We ran PBE on orthorhombic Ti3B4 in Immm and found that its formation energy is -0.9 eV/atom.

We ran PBE on cubic K3NaSe in Pm-3m and found that its formation energy is -0.6 eV/atom.

When monoclinic Zr5S9Cl2 in C2/m is calculated with r2SCAN, the formation energy is -1.8 eV/atom.

We ran HSEsol on CuB2PS6 in C2 and found that its formation energy is -0.4 eV/atom.

We ran r2SCAN on orthorhombic Li7N2F in Cmcm and found that its formation energy is -1.0 eV/atom.

We ran r2SCAN on rhombohedral KScO2 in R-3m and found that its formation energy is -3.0 eV/atom.

When monoclinic LuPS in P2_1/m is calculated with r2SCAN, the formation energy is -1.7 eV/atom.

We ran r2SCAN on cubic Tl2MgHgF6 in Fm-3m and found that its formation energy is -2.4 eV/atom.

We ran r2SCAN on LiCaIr in F-43m and found that its formation energy is 0.1 eV/atom.

We ran r2SCAN+rVV10 on MgInI4 in P222 and found that its formation energy is -0.8 eV/atom.

When tetragonal potassium tetrafluoroargentate(III) (KAgF4) in I4/mcm is calculated with PBE, the formation energy is -1.8 eV/atom.

When orthorhombic WOs2 in Cmcm is calculated with PBE, the formation energy is 0.0 eV/atom.

We ran r2SCAN on orthorhombic Ca2MnCo3Si4 in C222 and found that its formation energy is -0.5 eV/atom.

When trigonal RbNaPa2Se6 in P-31m is calculated with r2SCAN+rVV10, the formation energy is -1.5 eV/atom.

We ran r2SCAN on tetragonal LaY2Ge6 in P-4m2 and found that its formation energy is -0.7 eV/atom.

When hexagonal Li4NbSe2Br3 in P-6m2 is calculated with HSE06+D3, the formation energy is -1.5 eV/atom.

We ran PBE on chalcopyrite AgAlSe2 in I-42d and found that its formation energy is -0.6 eV/atom.

We ran r2SCAN on rhombohedral AgFe2O4 in R3m and found that its formation energy is -1.1 eV/atom.

We ran r2SCAN+rVV10 on MnPdTe in F-43m and found that its formation energy is -0.5 eV/atom.

When NaAlP2 in I-4m2 is calculated with r2SCAN, the formation energy is -0.4 eV/atom.

When tetragonal Mn5PtSn2 in P-4m2 is calculated with r2SCAN, the formation energy is -0.2 eV/atom.

We ran r2SCAN+U+rVV10 on trigonal Cs2TiVCl6 in P-3m1 and found that its formation energy is -2.0 eV/atom.

When monoclinic LaScNi2C4 in C2/m is calculated with r2SCAN, the formation energy is -0.3 eV/atom.

When tetragonal Ta2Ir3Cu5 in P4/mmm (without spin polarization) is calculated with PBE, the formation energy is -0.3 eV/atom.

We ran r2SCAN on rhombohedral ScCr(BO3)2 in R-3 and found that its formation energy is -2.9 eV/atom.

When tetragonal CdV2O4 in I4_1/a is calculated with HSE06, the formation energy is -2.3 eV/atom.

When tetragonal CrPt2AuZn2 in P4mm is calculated with PBE, the formation energy is -0.4 eV/atom.

When CaSiN2 in Pna21 is calculated with HSE06, the formation energy is -1.3 eV/atom.

We ran r2SCAN+D4 on monoclinic SiCl3 in C2/m and found that its formation energy is -1.4 eV/atom.

When hexagonal LiPa3Sb5 in P6_3/mcm (without spin polarization) is calculated with r2SCAN+rVV10, the formation energy is -0.6 eV/atom.

When Sr3Al2Bi4 in C2/c is calculated with PBE, the formation energy is -0.6 eV/atom.

We ran rev-vdW-DF2 on monoclinic C2HO2NS2 in P2_1/c and found that its formation energy is -0.5 eV/atom.